First-principles data

wurtzite gallium nitride (P63mc), Be_{Ga}–O_{N}, charge 0, atom: Ga with 3 N at 1.92 to 1.94 Å and 1 O at 1.95 Å, 2.0 Å from the defect by DFT-r2SCAN => ground-state Bader charge of Ga 1.66 e, change in Ga Bader charge relative to the perfect crystal 0.05 e
unpassivated germanium (100) in the p(2×2) tilted-dimer structure, Ga atom (bonded to 3 C, and to Ge of the surface) of intact adsorbed GaMe3, coverage 0.78 per nm² by r²SCAN on r²SCAN+rVV10 geometries (remark: at best metastable, as a reacted form is lower) => Bader charge on Ga in the ground state 1.17 e, Ga Bader charge (core-hole state, incl. hole charge) 1.34 e, adsorbate's uptake of Bader electrons in response to core ionisation (overstates the charge transfer) 0.35